{"compound": "orthorhombic CaGa2Se4", "space_group": "Fddd", "system": "gallium-on-selenium antisite, 32h site at (0.0, 0.09, 0.25)", "method": "r2SCAN with HSE06 band edges", "remark": "further charges may be stable", "(-/2-) double acceptor level above the valence band [eV]": 2.18, "(-/2-) double acceptor level below the conduction band [eV]": 0.85, "(2-/3-) triple acceptor level above the valence band [eV]": 3.01, "(2-/3-) triple acceptor level below the conduction band [eV]": 0.02}
{"compound": "cubic ordered BaZr0.5Ti0.5O3", "space_group": "Fm-3m", "system": "nitrogen at the oxygen position", "method": "DD-RSH-CAM", "(3+/2+) triple donor level above the valence band [eV]": 1.72, "(3+/2+) triple donor level below the conduction band [eV]": 3.16, "acceptor ionization energy (0/-) [eV]": 2.35, "(0/-) acceptor level below the conduction band [eV]": 2.54}